DFT results

DFT-PBE predicts that PdNiSi$_2$ (P2$_1$/m) has a density of states within about 0.2 eV of the Fermi level of 0.332 states/eV per atom. DFT-PBEsol predicts that Ru₄WNbTa₂ (P4mm, #99) has a density of states within about 0.2 eV of the Fermi level of 0.941 states/eV per atom. DFT-PBE predicts that a sheet of Ti$_2$Te$_3$S (-1.5% biaxial strain in its plane) has a density of states within about 0.2 eV of the Fermi level of 0.660 states/eV per atom. DFT-PBEsol predicts that Al$_2$CoCu (P4/mmm) has a density of states within about 0.2 eV of the Fermi level of 0.484 states/eV per atom and a mean Fermi velocity of 4.419 10⁵ m/s. DFT-r2SCAN gives Nb$_3$Mo (Fm-3m) a density of states within about 0.2 eV of the Fermi level of 1.057 states/eV per atom and a mean Fermi velocity of 5.921 10⁵ m/s. RPBE gives orthorhombic PtSi (Pnma) a density of states within about 0.2 eV of the Fermi level of 0.243 states/eV per atom. DFT-r2SCAN predicts that B1 CdTe has a density of states within about 0.2 eV of the Fermi level of 0.334 states/eV per atom and a mean Fermi velocity of 5.254 10⁵ m/s. WC predicts that B2 NiMn (Pm-3m) has a density of states within about 0.2 eV of the Fermi level of 0.750 states/eV per atom, a spin polarisation near the Fermi level of -65.15 % and a largest spin moment on one atom of 3.432 μB.